Simulation summary

## Ta-W-Mo-Co compound TaWMoCo5 (No. 38)
optB88-vdW results
remark: doubtful: it includes the strain energy of another functional's geometry
E_form: 0.0 eV per atom

## V-Co-Pt compound V3Co2Pt (No. 123)
PBEsol results
E_form: -0.3 eV per atom